Crystal, Symmetry, Case, Functional, Surface energy σ [J m-2]
Zr3AlO, Cmcm, (131) surface, r²SCAN, 1.8
scandium iron silicide ScFe3Si2, P6/mmm, (21-30)-oriented surface, r²SCAN, 2.3
indium telluride In5Te3, Cmcm, (101)-oriented surface, r²SCAN+rVV10, 0.4
La3BiO7, Cmcm, (011) surface, r²SCAN+rVV10, 1.0